Simulation summary

Calculations on V2Fe3Si (P63/mmc, #194) with DFT (PBEsol) yield an isotropic aggregate VS of 4.142 km/s and a Debye temperature derived from elastic moduli of 608.3 K.
With SevenNet-0 (machine-learned potential), we obtain for Bi_Ge in Na2BeGeSe4 (I-4, #82) (1-in-4 replacement) a substitution energy of 0.68 eV.
With PET-MAD-S 1.6 (machine-learned potential), we obtain for a (11-20)-oriented surface of zinc(II) selenide (ZnSe) (R3m, #160) (4.0 Å slab) a specific surface energy of 0.35 J/m^2. Experiment gives ZnSe (F-43m) a surface energy of 0.6 J/m² ((110) face, fracture energy, fracture experiments).
Calculations on a CaYAgAl(110) slab (F-43m, #216) (7.7 Å slab) with HSE06 hybrid DFT yield a theoretical band gap Eg of 0.00 eV.
Calculations on Zn substituting for Ga in Sc4PdAu2Ga (R-3m) (1 in 4) with r2SCAN meta-GGA yield an average DOS within approximately ±0.4 eV of the Fermi level of 0.650 states/eV per atom.
Calculations on a Sc5Ni4Zn(110) slab (P4/mmm, #123) (8.9 Å slab) with HSE06 hybrid DFT (remark: doubtful: it includes the strain energy of another functional's geometry) yield a specific surface energy of 1.33 J/m^2.
Calculations on the (110) surface of V2Fe3Al (P4/mmm) (8.0 Å film) with DFT (PBEsol) yield a specific surface energy of 2.72 J/m^2.
Calculations on V_Al× (site 3 of 3) in InAl3As4 (P3m1, #156) (32-atom cell, μi = μi(pure element)) with DFT-LDA (remark: doubtful: it includes the strain energy of another functional's geometry) yield a defect formation enthalpy ΔHf of 3.97 eV.
Calculations on BaMg2PtAu (I4mm, #107) with r2SCAN meta-GGA yield a lattice parameter a of 4.410 Å, a lattice parameter c of 12.29 Å, a density of 8.033 g/cm³, an avg. NN distance rNN of 2.861 Å and a shortest interatomic distance of 2.691 Å.
Calculations on a Rh4NiIn5(110) slab (P4/mmm, #123) (8.8 Å slab) with HSEsol (remark: doubtful: it includes the strain energy of another functional's geometry) yield a specific surface energy of 1.47 J/m^2.
With HSE06 hybrid DFT, we obtain for Li_Pb in PbBiO2F (P21/m, #11) (1-in-6 replacement) (remark: doubtful: it includes the strain energy of another functional's geometry) a substitution energy of 0.33 eV.
With r2SCAN meta-GGA, we obtain for a neutral In vacancy (site 3 of 4) in In2Ga2PSb3 (Cm) (48-atom cell, from the pure elements) (remark: doubtful) a defect formation enthalpy ΔHf of 1.83 eV.
With HSE06 hybrid DFT, we obtain for In2AlN3 (P-3m1) a theoretical smallest direct gap of 2.303 eV.
With vdW-DF-cx, we obtain for Au_Cu in CuAsO4 (I-4, #82) (1-in-4 replacement) (remark: doubtful) a theoretical largest energy gap near the Fermi level of 1.123 eV.
Calculations on a MgY2Cu2(100) slab (P4/mbm, #127) (11.4 Å slab) with SCAN+rVV10 (remark: doubtful) yield an average DOS within approximately ±0.2 eV of the Fermi level of 0.781 states/eV per atom.
With HSE06 hybrid DFT, we obtain for Ta_Mg in rock salt magnesium selenide (1-in-27 replacement) a theoretical largest energy gap near the Fermi level of 1.701 eV, a theoretical highest occupied to lowest unoccupied eigenvalue gap of 0.674 eV, a net spin magnetic moment per cell of 3 μ_B and a maximum local spin moment of 1.862 μ_B. When undoped MgSe (zincblende, F-43m) is measured, the band gap is 4.0 eV.